Simulation summary

At the DD-PBE0 on HSE06 geometries level, the Si–F complex (SiHf–FO) in polar orthorhombic HfO2 (space group Pca21) (charge 0, spin 1/2, on the O site with 3 Hf at a mean 2.10 Å, about C1 symmetry, nucleus: Hf with 7 O at 2.02 to 2.26 Å, 3.39 Å from the atom with the most spin) (remark: this charge is never the stable one; the electron may be partly the host's own) shows a Voronoi spin population of the atom of 0.009 electrons. According to DD-PBE0 on HSE06 geometries, the S–B complex (SC–BC) in 4H-SiC (4H polytype, charge 0, spin 1/2, on the hexagonal site of C and the quasi-cubic site of C, about C1 symmetry, nucleus: Si with 4 C at 1.88 to 1.90 Å, 2.73 Å from the atom with the most spin) (remark: probably depends on the cell's size) has a Voronoi spin population of the atom of 0.057 electrons.